First-principles data

compound & space group & system & theory & remark & formation energy E$_{f}$ [eV] \\
\hline
Hf1 Pt1 Si1 & Pnma & neutral vacant hafnium site, 24-atom cell, from the pure elements & LAK & doubtful: it includes the strain energy of another functional's geometry & 3.34 \\
GeSi9 & Cm & neutral Cu interstitial, 30-atom cell, Si-rich & LDA & doubtful: it includes the strain energy of another functional's geometry & 1.57 \\
Hf1 N3 Ti1 Zr1 & P3m1 & neutral titanium antisite on the zirconium site, 24-atom cell, from the pure elements & PET-OMat-S (machine-learned potential) & - & 0.24 \\
Zr$_{2}$InC MAX phase & - & neutral vacant indium site, 32-atom cell, from the pure elements & PBEsol & - & 2.75 \\
ThCr2Si2 & I4/mmm & neutral Th interstitial, 25-atom cell, from the pure elements & SevenNet-0 (machine-learned potential) & - & 6.02 \\
S3 Se1 Sn2 & P3m1 & neutral selenium antisite on the sulfur site (site 3 of 6), 36-atom cell, from the pure elements & LDA & doubtful: it includes the strain energy of another functional's geometry & 0.22 \\
Ge4 Se1 Sn1 Te4 & Cm & neutral selenium antisite on the germanium site (site 3 of 4), 30-atom cell, from the pure elements & TPSS & doubtful: it includes the strain energy of another functional's geometry & 1.13 \\
Nb1 O5 Ta1 & Pm & neutral vacant oxygen site (next to 1 Nb and 2 Ta), 28-atom cell, from the pure elements & r²SCAN & - & 6.11 \\
Ag1 Al1 Li2 & F$\bar{4}$3m & neutral aluminum antisite on the lithium site (next to 4 Al and 4 Li), 32-atom cell, from the pure elements & MACE-MPA-0 (machine-learned potential) & - & 0.17 \\
NbWMoSi6 & Fmm2 & neutral Si vacancy (next to 1 Mo, 1 Nb, 5 Si and 3 W), 27-atom cell, from the pure elements & rev-vdW-DF2 & doubtful: it includes the strain energy of another functional's geometry & 2.85 \\
C15 CaAl$_{2}$ & Fd$\bar{3}$m & neutral calcium antisite on the aluminum site, 24-atom cell, Al-rich & SevenNet-l3i5 (machine-learned potential) & - & 2.19 \\
Ni1 Pd1 Sn2 Zr2 & R3m & neutral tin antisite on the nickel site, 24-atom cell, from the pure elements & MACE-MPA-0 (machine-learned potential) & - & 3.43 \\
Co3 Ni1 Si8 & Pmmm & neutral vacant silicon site (next to 4 Co), 24-atom cell, from the pure elements & LDA & doubtful: it includes the strain energy of another functional's geometry & 2.88 \\
GeSi2N4 & Cc & neutral N vacancy (site 2 of 4), 28-atom cell, from the pure elements & PBEsol & - & 4.25 \\
Li1 Ni1 O7 P2 & C2 & neutral vacant phosphorus site, 33-atom cell, from the pure elements & WC & doubtful: it includes the strain energy of another functional's geometry & 9.49 \\
C1 O6 Si2 & C2 & neutral silicon antisite on the carbon site, 36-atom cell, from the pure elements & PET-OMat-S (machine-learned potential) & - & -5.22 \\
gallium phosphide & R$\bar{3}$m & neutral hydrogen interstitial, 28-atom cell, Ga-rich & r²SCAN & doubtful: it includes the strain energy of another functional's geometry & 1.41 \\
α-gallium oxide & R$\bar{3}$c & neutral vacant oxygen site, 40-atom cell, O-rich & r²SCAN & doubtful: it includes the strain energy of another functional's geometry & 5.25 \\
Ge2 Pb1 Se4 Sn1 & Pm & neutral vacant germanium site (site 1 of 2), 32-atom cell, from the pure elements & PET-MAD-S 1.6 (machine-learned potential) & doubtful: it includes the strain energy of another functional's geometry & 1.16 \\
Si7 Sn1 & Pm & neutral silicon antisite on the tin site, under -1% of biaxial strain in the (001) plane ({10-10} on the underlying hexagonal axes), 32-atom cell, Sn-rich & LDA & doubtful: it includes the strain energy of another functional's geometry & -0.67 \\
cadmium gallate spinel & - & neutral cadmium antisite on the gallium site, 28-atom cell, from the pure elements & SevenNet-0 (machine-learned potential) & - & 3.13 \\
Mg3 O8 Zn5 & Cm & neutral vacant oxygen site (site 4 of 6), 32-atom cell, from the pure elements & r²SCAN+D3(BJ)-ATM & doubtful: it includes the strain energy of another functional's geometry & 4.31 \\
As3 Ga4 P1 & Pmm2 & neutral vacant arsenic site (site 2 of 2), 32-atom cell, from the pure elements & PBEsol & doubtful & 3.32 \\
Cl6 Cs5 Rb1 & P$\bar{3}$m1 & neutral vacant chlorine site (site 1 of 3), 36-atom cell, from the pure elements & PBE+D3 & doubtful: it includes the strain energy of another functional's geometry & 5.77 \\